First-principles data

[HSE06 ΔSCF on r2SCAN+rVV10 geometries] Ge(100)-(2×1) slab with one OH at the same end of every dimer in a row and one H at the opposite end, surface Ge atom (bonded to O and 2 Ge, and to F of the adsorbate; 1.5 Å below the adsorbate-free surface's top heavy atom) beside reacted NF3 (split into F2N (on Ge) and F (on Ge)), coverage 0.78 per nm² (remark: a 3p hole stands in for the 3d one; other products may be lower): core-level Ge 3d5/2 binding energy (from the vacuum level of the adsorbate-free surface, calibrated to one measured line) = 35.10 eV, core-level Ge 3d5/2 binding-energy shift (relative to the substrate's own line) = 1.15 eV